Calculated properties

amorphous HfO2 at 6.7 OH·nm⁻² bearing the O-Ru(C6H6)(chd·H)* species left when Ru(C6H6)(chd) reacts with O-H* and the H goes onto the chd ring, reaction Ru(C6H6)(chd·H)* + H2 → Ru(chd·H)(H2)* + C6H6 (with the co-reactant's H-H bond parted), 1.19 nm² surface unit cell, gas-phase pressure of 10 Pa | transition-state theory on optB88-vdW//r2SCAN+rVV10 (remark: not checked against measurements; a lower path may exist; a structure isn't fully relaxed; one patch of a glass that a learned potential made; the saddle may be that of another motion; with estimated vibrations) | log10 of the rate constant of the reaction from the adsorbed state in s⁻¹ (250 °C): -1.9
clean (111) surface of copper, reaction [C4H3S]* + HfCp(NMe2)3 → NMe2* + [C4H3S]Hf(C5H5)(NMe2)2* (HfCp(NMe2)3 = (cyclopentadienyl)tris(dimethylamido)hafnium) at a full inhibitor layer of thiophene (bound by thiophene → C4H3S* + ½ H2; 4.7 per nm²), less one molecule per cell,, 1.48 nm² surface unit cell, gas-phase pressure of 10 Pa | transition-state theory on optB88-vdW//r2SCAN+rVV10 (remark: not checked against measurements; from a constrained structure, not a true saddle; with estimated vibrations) | log10 of the rate constant of the reaction from the adsorbed state in s⁻¹ (250 °C): -11.1
clean (0001) surface of cobalt, reaction Ru(EtCp)2 → Ru(EtCp)* + EtCp* (Ru(EtCp)2 = bis(ethylcyclopentadienyl)ruthenium) at a full inhibitor layer of acetic acid (bound by AcOH → C2H3O2* + ½ H2; 6.8 per nm²), less one molecule per cell,, 1.47 nm² surface unit cell, gas-phase pressure of 10 Pa | transition-state theory on rev-vdW-DF2//r2SCAN+rVV10 (remark: not checked against measurements; from a constrained structure, not a true saddle; the inhibitors move aside, over an unknown barrier; with estimated vibrations) | log10 of the rate constant of the reaction from the adsorbed state in s⁻¹ (250 °C): -30.5
TiN(111), with a full layer of O in the places of the next N, and H on one O in three, carrying the product of Ru(chd)(CO)3 → Ru(chd)(CO)2* + CO, reaction Ru(chd)(CO)2* + H2 → RuH(chd)(CO)2* + H* (with that H on an atom that held the fragment), 0.93 nm² surface unit cell, gas-phase pressure of 10 Pa | transition-state theory on optB88-vdW//r2SCAN+rVV10 (remark: not checked against measurements; with estimated vibrations) | log10 of the rate constant of the reaction from the adsorbed state in s⁻¹ (250 °C): 4.6
clean (110) surface of tungsten, reaction [C4H9S]* + HfCp(NMe2)3 → NMe2* + [C4H9S]Hf(C5H5)(NMe2)2 (HfCp(NMe2)3 = (cyclopentadienyl)tris(dimethylamido)hafnium) at a full inhibitor layer of butanethiol (bound by BuSH → C4H9S* + ½ H2; 6.1 per nm²), less one molecule per cell,, 1.48 nm² surface unit cell, gas-phase pressure of 10 Pa | transition-state theory on rev-vdW-DF2//r2SCAN+rVV10 (remark: not checked against measurements; from a constrained structure, not a true saddle; the reference layer relaxed to a lower form; with estimated vibrations) | log10 of the rate constant of the reaction from the adsorbed state in s⁻¹ (250 °C): -68.0
non-crystalline Si3N4 with 4.3 surface NH2 and 4.3 surface NH per square nanometer, reaction N-H* + Hf(NMe2)4 → N-Hf(NMe2)3* + HNMe2 (Hf(NMe2)4 = tetrakis(dimethylamido)hafnium) at a full inhibitor layer of 1,2-ethanedithiol (bound by ethanedithiol + NH2* → C2H5S2* + NH3; 3.4 per nm²), 1.16 nm² surface unit cell, gas-phase pressure of 10 Pa | transition-state theory on HSE06-D3(BJ)//r2SCAN+rVV10 (remark: not checked against measurements; an unconfirmed saddle; its edge-sharing tetrahedra may be unusually reactive; one patch of a glass that a learned potential made; the reference layer relaxed to a lower form; the slab has a lower form; with estimated vibrations) | log10 of the rate constant of the reaction from the adsorbed state in s⁻¹ (250 °C): -11.6
methylated amorphous SiO2 (a model of SiOCH), with 2.8 Si-CH3 and 1.4 OH per nm², carrying the product of O-H* + Mo(C6H6)2 → O-Mo(C6H6)(C6H6·H)*, reaction Mo(C6H6)(C6H6·H)* + H2 → MoH(C6H6)* + C6H6·H2, 1.45 nm² cell, gas at 10 Pa | transition-state theory on HSE06-D3(BJ)//r2SCAN+rVV10 (remark: not checked against measurements; a lower path may exist; one patch of a glass that a learned potential made; the slab may have a lower form; with estimated vibrations) | log10 of the rate constant of the reaction from the adsorbed state in s⁻¹ (250 °C): 1.8
a-InGaZnO4 slab with 6.9 surface OH per nm², reaction Hf(MeCp)2Me(OMe) → Hf(MeCp)2(OMe)* + Me* (with one of the surface's OH pulled off it and onto the Hf in the product's settled form, so that the unit has no bond to the surface; Hf(MeCp)2Me(OMe) = methoxo(methyl)bis(methylcyclopentadienyl)hafnium), 1.16 nm² surface unit cell, gas-phase pressure of 10 Pa | transition-state theory on HSE06-D3(BJ)//r2SCAN+rVV10 (remark: r2SCAN+rVV10 missed its lab check on sticking probabilities; one patch of a glass that a learned potential made; the slab has a lower form; with estimated vibrations) | log10 of the rate constant of the reaction from the adsorbed state in s⁻¹ (250 °C): 6.8
model of the native oxide film on cobalt, wurtzite CoO(0001) with bridging OH at a surface density of 5.7 nm⁻², reaction O-H* + Ru(tmm)(CO)3 → O-Ru(CO)3(tmm·H)* (Ru(tmm)(CO)3 = tricarbonyl(trimethylenemethane)ruthenium) at a full inhibitor layer of aniline (bound by aniline + OH* → C6H6N* + H2O; 3.6 per nm²), 1.40 nm² surface unit cell, gas-phase pressure of 10 Pa | transition-state theory on optB88-vdW//r2SCAN+rVV10 (remark: not checked against measurements; an upper limit; from a constrained structure, not a true saddle; the true top may be higher; this method nearly closes the oxide's gap; with estimated vibrations) | log10 of the rate constant of the reaction from the adsorbed state in s⁻¹ (250 °C): -13.6
rutile SnO2(110) with 4.7 nm⁻² terminal OH and 4.7 nm⁻² bridging OH, reaction O-H* + HfCp(NMe2)3 → O-Hf(NMe2)3* + CpH (with further changes of bonds; HfCp(NMe2)3 = (cyclopentadienyl)tris(dimethylamido)hafnium), 1.29 nm² surface unit cell, gas-phase pressure of 10 Pa | transition-state theory on rev-vdW-DF2//r2SCAN+rVV10 (remark: this method missed its lab check on sticking probabilities; a higher saddle may lie on the way; a lower path may exist; an electron probably moves on adsorption; sensitive to the slab's thickness; with estimated vibrations) | log10 of the rate constant of the reaction from the adsorbed state in s⁻¹ (250 °C): 0.3
(0001)-oriented wurtzite ZnO with a hydroxyl-terminated surface carrying 5.6 bridged OH groups/nm², reaction O-H* + MoCl5 → O-MoCl4* + HCl, 1.08 nm² surface unit cell, gas-phase pressure of 10 Pa | transition-state theory on rev-vdW-DF2//r2SCAN+rVV10 (remark: this method missed its lab check on sticking probabilities; a higher saddle may lie on the way; includes a rearrangement of the surface; the polar slab has an unscreened field; the saddle may be that of another motion; with estimated vibrations) | log10 of the rate constant of the reaction from the adsorbed state in s⁻¹ (250 °C): -1.6
a-MoO3 surface (4.1 OH nm⁻²) representing the native oxide of molybdenum, reaction O-[C4H12NSi]* + Hf(NMe2)4 → O-Hf(NMe2)3* + [C4H12NSi]NMe2 (Hf(NMe2)4 = tetrakis(dimethylamido)hafnium) at a full inhibitor layer of bis(dimethylamino)dimethylsilane (bound by SiMe2(NMe2)2 + H* → SiC4H12N* + C2H7N; 2.0 per nm²), less one molecule per cell,, 1.46 nm² surface unit cell, gas-phase pressure of 10 Pa | transition-state theory on optB88-vdW//r2SCAN+rVV10 (remark: not checked against measurements; a structure isn't fully relaxed; from a constrained structure, not a true saddle; its electronic state is in doubt; may be too low, as electrons probably enter the slab's coarsely sampled conduction band; one patch of a glass that a learned potential made; with estimated vibrations) | log10 of the rate constant of the reaction from the adsorbed state in s⁻¹ (250 °C): -5.8
Cu2O(100) with 5.6 bridging OH per nm² (a model of copper's native oxide), carrying the product of O-H* + Mo(NtBu)2(NMe2)2 → O-Mo(NtBu)2(NMe2)* + HNMe2, reaction Mo(NtBu)2(NMe2)* + H2 → MoH(NtBu)(NHtBu)(NMe2)*, 1.43 nm² surface unit cell, gas-phase pressure of 10 Pa | transition-state theory on HSE06-D3(BJ)//r2SCAN+rVV10 (remark: not checked against measurements; a higher saddle may lie on the way; with estimated vibrations) | log10 of the rate constant of the reaction from the adsorbed state in s⁻¹ (250 °C): 1.6
hexagonal-phase La2O3(0001) hydroxylated to 10.0 OH groups/nm², reaction [C4H9S]* + HfCl4 → Cl* + [C4H9S]HfCl3 at a full inhibitor layer of butanethiol (bound by BuSH + OH* → C4H9S* + H2O; 5.8 per nm²), 1.20 nm² surface unit cell, gas-phase pressure of 10 Pa | transition-state theory on HSE06-D3(BJ)//r2SCAN+rVV10 (remark: not checked against measurements; a higher saddle may lie on the way; from a constrained structure, not a true saddle; other bonds change too; the slab has a lower form; the surface has many forms, and lower ones may exist; with estimated vibrations) | log10 of the rate constant of the reaction from the adsorbed state in s⁻¹ (250 °C): -9.9
bare cubic TaN(100), distorted, reaction aniline → NHPh* + H* (by N-H scission, on the surface's metal atoms), 1.54 nm² cell, gas at 10 Pa | transition-state theory on rev-vdW-DF2//r2SCAN+rVV10 (remark: this method missed its lab check on sticking probabilities; a structure isn't fully relaxed; its electronic state is in doubt; the ideal slab's distortion is peculiar to this cell; with estimated vibrations) | log10 of the rate constant of the reaction from the adsorbed state in s⁻¹ (250 °C): 1.0
H-capped germanium (100)-(2×1) surface, one H on each atom of the dimers, reaction AsH3 → AsH2* + H*, 1.28 nm² surface unit cell, gas-phase pressure of 10 Pa | transition-state theory on rev-vdW-DF2//r2SCAN+rVV10 (remark: this method missed its lab check on sticking probabilities; with estimated vibrations) | log10 of the rate constant of the reaction from the adsorbed state in s⁻¹ (250 °C): -5.2
clean (0001) surface of ruthenium, reaction [C8H18O3P]H* + Ru(EtCp)2 → [C8H18O3P]Ru(EtCp)* + EtCpH (Ru(EtCp)2 = bis(ethylcyclopentadienyl)ruthenium) at a full inhibitor layer of octylphosphonic acid (bound by OctPO3H2 → PC8H18O3* + ½ H2; 5.7 per nm²), less one molecule per cell,, 1.57 nm² surface unit cell, gas-phase pressure of 10 Pa | transition-state theory on optB88-vdW//r2SCAN+rVV10 (remark: not checked against measurements; a higher saddle may lie on the way; an inhibitor lifts off the surface, over an unknown barrier; an unconfirmed saddle; the reference layer relaxed to a lower form; with estimated vibrations) | log10 of the rate constant of the reaction from the adsorbed state in s⁻¹ (250 °C): -17.5
GaN(0001), with OH on three in four of the top Ga atoms and H2O on the rest, reaction O-H* + MoO2Cl2 → O-MoOCl2(OH)*, 1.05 nm² cell, gas at 10 Pa | transition-state theory on HSE06-D3(BJ)//r2SCAN+rVV10 (remark: r2SCAN+rVV10 missed its lab check on sticking probabilities; includes a rearrangement of the surface; other bonds change too; the polar slab has an unscreened field; the slab has a lower form; with estimated vibrations) | log10 of the rate constant of the reaction from the adsorbed state in s⁻¹ (250 °C): 5.3
pristine C54-TiSi2(001), reaction RuCpEt(CO)2 → C9H9O2Ru* + H* (by C-H scission; RuCpEt(CO)2 = dicarbonyl(cyclopentadienyl)(ethyl)ruthenium), 1.57 nm² surface unit cell, gas-phase pressure of 10 Pa | transition-state theory on rev-vdW-DF2//r2SCAN+rVV10 (remark: this method missed its lab check on sticking probabilities; a bond of the adsorbed molecule is much longer than in the gas; includes a rearrangement of the surface; the slab has a lower form) | log10 of the rate constant of the reaction from the adsorbed state in s⁻¹ (250 °C): 7.1
bare NiAl(110), reaction Hf(NMe2)4 → C8H23HfN4* + H* (by C-H scission; Hf(NMe2)4 = tetrakis(dimethylamido)hafnium) at a full inhibitor layer of butanethiol (bound by BuSH → C4H9S* + ½ H2; 6.5 per nm²), 0.92 nm² cell, gas at 10 Pa | transition-state theory on optB88-vdW//r2SCAN+rVV10 (remark: not checked against measurements; a surface atom is drawn up, over an unknown barrier; crowded by its periodic images; from a constrained structure, not a true saddle; the inhibitors move aside, over an unknown barrier; with estimated vibrations) | log10 of the rate constant of the reaction from the adsorbed state in s⁻¹ (250 °C): -55.9